Simulation summary

[r2SCAN] CuNpSe2 (space group P21/c): net magnetic moment = 1.0 μB per atom
[r2SCAN] MnNiAs₂ (space group Pmn2₁): largest spin moment within a sphere = 3.39 μB, best other order less best altermagnet = -53 meV per magnetic atom
[r2SCAN] NdRu₂B₂ (space group Fddd): absorption of a small sphere in water (400 to 700 nm) = 13 μm²/μm³, absorption of a small sphere in water (700 to 1350 nm) = 4.8 μm²/μm³
[r2SCAN] Hf₃Zr₄TaN₈ (space group R3̄m): mean Bader basin volume (Hf) = 10.8 Å³, mean Bader basin volume (Zr) = 11.7 Å³, mean Bader basin volume (Ta) = 11.6 Å³, mean Bader basin volume (N) = 12.1 Å³
[r2SCAN] Li2YScSe4 (space group P2/m): distance to the next valence band = 0.00 eV
[r2SCAN] LiEu₂Si₃ (space group C2/m): elastic constant (C11) = 118 GPa, elastic constant (C12) = 23.2 GPa, elastic constant (C13) = 24.3 GPa, elastic constant (C22) = 102 GPa, elastic constant (C23) = 36.2 GPa, elastic constant (C33) = 108 GPa
[r2SCAN] Ca3Zn2P4 (space group C2/m): field gradient Vzz (Zn) = 2.47 ×10²¹ V/m², field gradient's asymmetry (Zn) = 0.46, quadrupole coupling size (Zn) = 7.28 MHz, highest NQR line (Zn) = 2.10 MHz
[r2SCAN] Hf₅Ge₂Si₂ (space group Cmce): resistivity times mean free path along worst axis = 24.2 ×10⁻¹⁶ Ω m²